Simulation summary

GeSeTe (No. 71) by rVV10 => lowest optical phonon at the zone centre (negative if imaginary) 30.23 cm⁻¹
intermetallic Hf₄Ni₃Zn (No. 123) by vdW-DF-cx => computed band gap 0.00 eV
ordered Sn₀.₅Si₂.₅N₄ (No. 6), +6.75% shear, axes [010] and [001] by LAK => mean electron effective mass 0.51 electron masses
nickel antimonide (Ni₃Sb₂) (No. 72), (001)-plane biaxial strain: +2%, cell clamped out of plane by DFT-HSE06 => computed band gap 0.00 eV
hafnium manganese telluride (Hf₂MnTe₄) (No. 12) by DFT-PBEsol => net magnetic moment 0.54 μB per atom
Hf3CdC2 (P63/mmc) by BEEF-vdW => density of states within about 0.4 eV of the Fermi level 0.399 states/eV per atom
rubidium silver zirconium selenide (Rb₂Ag₂ZrSe₄) (No. 21), pressure: 2 GPa by DFT-PBEsol => volume 27.1 Å³ per atom
tantalum chromium carbide (Ta₄Cr₃C₇) (No. 146), parallel spins by DFT-PBEsol => computed band gap 0.00 eV